compound; case; theory; remark; ¹¹⁵In NMR quadrupolar coupling parameter C_Q [MHz]
amorphous InGaZnO4 (cooled at 3 K/ps); "In atom (bonded to 4 O and 1 H; to 5 O without the defect; 1.83 Å from the defect) at interstitial H (charge -1; as H on metal; nearest metals Zn at 1.6 Å, In at 1.8 Å, In at 3.4 Å, In at 3.4 Å and Zn at 3.4 Å)"; LAK on r2SCAN geometries; "such values missed their lab check, which had only other elements; a learned potential made the glass; usually not the lowest form at this charge; includes a lasting rearrangement of the glass"; 357